Calculated properties

We ran PBE on the neutral point defect Va_Ga (site 1 of 2) in AlGaInP3 (space group P3m1) (36-atom cell) (remark: doubtful: the moment doesn't fit the electron count, so bands are partly filled on this k-mesh) and found that its net spin magnetisation per cell is 1.232 μ_B and its max. atomic spin moment ms is 0.168 μ_B. We ran mBJ on Sb substituting for Zn (next to 3 S and 1 Se) in Zn2SSe (space group R3m) (1 in 14) and found that its net spin magnetisation per cell is 1 μ_B and its max. atomic spin moment ms is 0.320 μ_B. When the neutral point defect Va_Sb in Al4SbAs3 (space group P-43m) (32-atom cell) is calculated with PBEsol+D3(BJ) (remark: doubtful), the net spin magnetisation per cell is 0.943 μ_B. We ran LAK on Sn substituting for Al (site 4 of 4) in GaAl4As3Sb2 (space group Cm) (1 in 12) (remark: doubtful) and found that its net spin magnetisation per cell is 0.331 μ_B and its max. atomic spin moment ms is 0.031 μ_B. When the point defect C_N in GaScN2 (space group R-3m) (1 in 14) is calculated with PBE (remark: doubtful), the net spin magnetisation per cell is 0.436 μ_B and the max. atomic spin moment ms is 0.086 μ_B. We ran WC on the point defect Si_B in MgB2SnO6 (space group R-3) (25% Si) (remark: doubtful) and found that its net spin magnetisation per cell is 0.433 μ_B and its max. atomic spin moment ms is 0.068 μ_B. We ran AM05 on the point defect Si_Ga in a sheet of GaTeCl (1 in 12) and found that its net spin magnetisation per cell is 1 μ_B and its max. atomic spin moment ms is 0.251 μ_B. We ran LDA on the point defect Pb_Ga (site 1 of 3) in GaBN2 (space group P3m1) (1 in 12) and found that its net spin magnetisation per cell is 1 μ_B and its max. atomic spin moment ms is 0.381 μ_B. We ran revPBE on the point defect F_O (site 8 of 8) in VS2O8 (space group R3) (1 in 24) and found that its net spin magnetisation per cell is 4 μ_B and its max. atomic spin moment ms is 1.674 μ_B. We ran LDA on the point defect Ti_Ga (site 3 of 4) in AlGa2N3 (space group P3m1) (1 in 16) (remark: doubtful: the moment doesn't fit the electron count, so bands are partly filled on this k-mesh) and found that its net spin magnetisation per cell is 0.875 μ_B and its max. atomic spin moment ms is 0.472 μ_B. When the point defect Au_Zn in rock-salt ZnO (space group Fm-3m) (1 in 16) is calculated with PBE+D3, the net spin magnetisation per cell is 0.969 μ_B and the max. atomic spin moment ms is 0.432 μ_B. When the point defect Hg_Ga in GaIn3Se3S (space group P3m1) (1 in 4) is calculated with RPBE+D3 (remark: doubtful), the net spin magnetisation per cell is 0.054 μ_B and the max. atomic spin moment ms is 0.002 μ_B. When the point defect Li_Zn in In2ZnS4 (space group I41/amd) (1 in 4) is calculated with r2SCAN, the net spin magnetisation per cell is 1 μ_B and the max. atomic spin moment ms is 0.060 μ_B. When P substituting for O in CrBO3 (space group R-3c) (1 in 24) is calculated with vdW-DF-cx, the net spin magnetisation per cell is 23 μ_B and the max. atomic spin moment ms is 2.853 μ_B. When the neutral point defect N_i in ZrSi5N8 (space group I-4) (28-atom cell) is calculated with PBE, the net spin magnetisation per cell is 1 μ_B and the max. atomic spin moment ms is 0.189 μ_B. We ran PBE+D3(BJ) on the point defect Br_Se (next to 3 Sn) in ZnSnSe2 (space group R3m) (1 in 14) (remark: doubtful: the moment doesn't fit the electron count, so bands are partly filled on this k-mesh) and found that its net spin magnetisation per cell is 0.556 μ_B and its max. atomic spin moment ms is 0.036 μ_B. When the point defect Ge_Al (6-fold site) in Al2MgO4 (space group R3m) (12.5% Ge) is calculated with revPBE (remark: doubtful), the net spin magnetisation per cell is 0.440 μ_B and the max. atomic spin moment ms is 0.162 μ_B. We ran optB88-vdW on the point defect Mo_Nb in NbYO4 (space group P2/c) (1 in 4) and found that its net spin magnetisation per cell is 1 μ_B and its max. atomic spin moment ms is 0.719 μ_B. When the neutral point defect Va_Ge in GeSi2N4 (space group Imma) (28-atom cell) is calculated with PBEsol (remark: doubtful: the moment doesn't fit the electron count, so bands are partly filled on this k-mesh), the net spin magnetisation per cell is 0.810 μ_B and the max. atomic spin moment ms is 0.157 μ_B. We ran PBEsol on the point defect Hg_Ga (4-fold site) in beta-Ga2O3 (8.33% Hg) and found that its net spin magnetisation per cell is 1 μ_B and its max. atomic spin moment ms is 0.181 μ_B. When Hf substituting for In (site 2 of 3) in In3GaAlSb5 (space group R3m) (1 in 12) is calculated with HSE06+D3(BJ) (remark: doubtful), the net spin magnetisation per cell is 0.500 μ_B and the max. atomic spin moment ms is 0.172 μ_B. We ran PBEsol on Ni substituting for Cu in Al2MnCu (space group P4/mmm) (1 in 8) and found that its net spin magnetisation per cell is 16.38 μ_B and its max. atomic spin moment ms is 2.125 μ_B. When the point defect Sb_Te in BiTeCl (space group P63mc) (under +4.5% of biaxial strain in the (0001) plane (on the ordered crystal's own axes), 25% Sb) is calculated with PBE+D3(BJ) (remark: doubtful), the net spin magnetisation per cell is 0.225 μ_B and the max. atomic spin moment ms is 0.066 μ_B. When the neutral point defect Va_N (site 6 of 8) in Al3GaN4 (space group Cm) (32-atom cell) is calculated with HSE06 (remark: doubtful), the net spin magnetisation per cell is 0.500 μ_B and the max. atomic spin moment ms is 0.046 μ_B. We ran PBE on the point defect Lu_Sr in cubic TiSrO3 (25% Lu) (remark: doubtful) and found that its net spin magnetisation per cell is 0.102 μ_B and its max. atomic spin moment ms is 0.017 μ_B. When the neutral point defect Va_Na (4-fold site) in Na3BN2 (space group P21/c) (24-atom cell) is calculated with PBE, the net spin magnetisation per cell is 1 μ_B and the max. atomic spin moment ms is 0.126 μ_B. We ran r2SCAN+rVV10 on the point defect N_O (next to 2 La, 2 Lu and 1 Y) in LuYLa2O6 (space group Pm) (1 in 24) and found that its net spin magnetisation per cell is 1 μ_B and its max. atomic spin moment ms is 0.735 μ_B. When the neutral point defect Cu_i in ceria (CeO2) (24-atom cell) is calculated with PBEsol, the net spin magnetisation per cell is 0.975 μ_B and the max. atomic spin moment ms is 0.160 μ_B. When the neutral point defect Ba_i in cubic perovskite ZrBaO3 (40-atom cell) is calculated with LDA (remark: doubtful), the net spin magnetisation per cell is 0.131 μ_B and the max. atomic spin moment ms is 0.012 μ_B. We ran PBE on the point defect Cu_Zn (site 5 of 5) in Zn5MgO6 (space group P1) (1 in 10) and found that its net spin magnetisation per cell is 1 μ_B and its max. atomic spin moment ms is 0.580 μ_B. We ran PBE+D3 on S substituting for Br in Cs2IBr (space group I4/mmm) (under -0.8% of biaxial strain in the (001) plane, 1 in 8) and found that its net spin magnetisation per cell is 1 μ_B and its max. atomic spin moment ms is 0.817 μ_B. When the neutral point defect Va_F in Mg3NF3 (space group Pm-3m) (28-atom cell) is calculated with PBE+D3(BJ), the net spin magnetisation per cell is 1 μ_B and the max. atomic spin moment ms is 0.288 μ_B.